Computed values

Ba2YNbO6 (BYNO) (space group No. 225), (110) facet, film 8.9 angstroms in thickness by AM05 → electron affinity 2.61 eV